First-principles data

ωB97M-V//ωB97X-D3(BJ) gives gaseous GaH3(C2H4) (name: (ethylene)trihydridogallium) (remark: not checked against measurements) a vertical ionization potential of 10.47 eV, an adiabatic IP (cation undergoes rearrangement) of 7.96 eV, an adiabatic electron affinity of 0.48 eV and a vertical electron detachment energy of the anion of 1.90 eV. DD-PBE0 gives N on O's site in amorphous In-Ga-Zn oxide (In:Ga:Zn = 4:2:3) (at an O site originally bonded to Ga at 1.83 Å, Zn at 2.03 Å, In at 2.18 Å) (remark: a learned potential made the glass; not checked against measurements, and a related check on crystals missed; one site in one model) a transition level (1+/1−) below E_c of 0.86 eV and a transition level (1+/1−) above E_v of 2.14 eV. r2SCAN meta-GGA gives O diffusion along the Σ3(111)[1-10] symmetric tilt GB in fcc Al (remark: this method missed its lab check) an interstitial O migration energy along [1-10] of 0.97 eV and an interstitial O migration energy along [11-2] of 0.97 eV. ωB97M-V/C-PCM//B3LYP-D4 gives Si–N bond cleavage in the silicon nitride cluster model Si(OH)3-N(SiH3)2 by two HF molecules in aqueous solution (associative mechanism, not the lowest pathway located, 3 additional explicit waters, preformed etchant complex at 1 mol/L) (remark: this method missed its lab check; ωB97M-V's Si-N barriers are far below those from measured etch rates) an overall free-energy barrier ΔG‡ (25 °C, largest climb from the reactants or any earlier minimum) of 68.9 kJ mol⁻¹. r2SCAN meta-GGA gives H at a vacancy trap on the C sublattice of Mo2C (dimolybdenum carbide) [Pbcn, #60] (H in 6-fold Mo coordination) (remark: rough, from a coarse k-mesh) a trace of the relaxation volume tensor of -3.0 Å³. optB88-vdW on rev-vdW-DF2 geometries predicts that an ordered monolayer of the carboxylic acid C9H18O2 (R-COOH → RCOO* + H*, R = octyl, H* on a surface anion) on bare m-WO3(001) surface (surface density 1.84 molecules per nm², 1 in each cell) (remark: not checked against measurements; protons moved, so the layer isn't quite the equation's product) has a per-molecule reaction energy ΔE_r (from the uncoated surface and gaseous reactant, ΔE_r < 0 favorable) of -2.13 eV. r²SCAN+rVV10//rev-vdW-DF2 predicts that the decomposition of chemisorbed or physisorbed HCO to surface-bound CO and H on Ni/Si-terminated NiSi(111) (remark: the same calculation in rev-vdW-DF2 missed its lab check; a much lower path may exist) has a forward barrier E_a,fwd, referenced to the adsorbed reactant of 1.65 eV. DFT (PBEsol) predicts that the band of the umbrella of GeH3 bonded to Si (one mode per cell) at the reacting site after the step GeH4(g) → GeH3* + H* (at two neighbouring top atoms (bare Si and bare Si)) on otherwise H-saturated Si(111) surface (cell area 1.2 nm²) (remark: the product may have lower forms) has a harmonic normal-mode frequency of 734 cm⁻¹. r²SCAN+rVV10 gives the reaction CH3* + H* → CH4(g) (recombinative desorption) at two bonded surface atoms (Ga-CH3 and N-H) on otherwise uncovered (10-10) surface of GaN (1.32 nm² surface cell) (remark: this method missed its lab check on barriers) an activation energy barrier (E_a) of 2.39 eV and an activation energy of the reverse reaction starting from the adsorbed products of 1.00 eV. rev-vdW-DF2 gives the reaction Mo(acac)3(g) + 27/10 SiH4(g) → Mo(s) + 27/10 SiH3OC(CH3)(CHC(CH3)(O))(g) + 3/10 CO2(g) + 6/5 CH4(g) (acac: acetylacetonate) (remark: this method missed its lab check, putting depositions too far uphill) an electronic contribution to the reaction energy of -1.06 eV, a free energy of reaction, ΔG_r, at 200 °C and a partial pressure of 1 bar for each gas of -1.45 eV, a free energy of reaction, ΔG_r, at 300 °C and a partial pressure of 1 bar for each gas of -1.57 eV and a free energy of reaction, ΔG_r, at 400 °C and a partial pressure of 1 bar for each gas of -1.70 eV. r²SCAN+rVV10 with HSE06 band edges gives the point defect Si_Sb in zinc-blende indium antimonide [F-43m, #216] (remark: this method missed its lab check) a highest stable charge state of 0.00 e and a lowest stable net charge of -1 e. transition-state theory on r²SCAN+rVV10 (no better than guessing on published processes) predicts that the initial uptake of HfCl4 after the inhibitor butyltrihydroxysilane (100 Pa; a full layer wherever it stays) on bare W(110) versus amorphous Si3N4 with surface densities of 4.3 nm⁻² NH2 and 4.3 nm⁻² NH (under 10 Pa of precursor) (remark: this method missed its lab check on sticking probabilities; first steps on ideal surfaces, not a film's selectivity; one patch of a glass that a learned potential made; the limits are for a further step that takes 1 s or no time; the slab has a lower form; this approach missed its lab check on selectivity; uptake on Si3N4 is rough; uptake on W(110) is rough) has a lower bound on the uptake rate on W(110) relative to that on Si3N4 at 150 °C, as log10 of -41.4, a lower bound on the uptake rate on W(110) relative to that on Si3N4 at 250 °C, as log10 of -33.7, a lower bound on the uptake rate on W(110) relative to that on Si3N4 at 350 °C, as log10 of -28.4, an upper limit of log10 of the uptake rate on W(110) over that on Si3N4 at 150 °C of -23.6, an upper limit of log10 of the uptake rate on W(110) over that on Si3N4 at 250 °C of -19.3 and an upper limit of log10 of the uptake rate on W(110) over that on Si3N4 at 350 °C of -16.4.